Calculated properties

HSE06 predicts that As_In near the Al2O3/In-terminated InAs(001) interface (6.8 Å into the InAs from interface 1, the upper cation-terminated (001) face of InAs against Al2O3, at a site bonded to 4 As) (remark: one site in one model; one charge is only metastable; this method missed its lab check) has a transition level above valence band of InAs (+2/+1) of 0.46 eV, a transition level below conduction band of InAs (+2/+1) of -0.22 eV, a transition level above valence band of amorphous Al2O3 (+2/+1) of 2.83 eV, a transition level below conduction band of amorphous Al2O3 (+2/+1) of 2.61 eV, a transition level above valence band of InAs (+1/0) of 0.53 eV and a transition level below conduction band of InAs (+1/0) of -0.28 eV.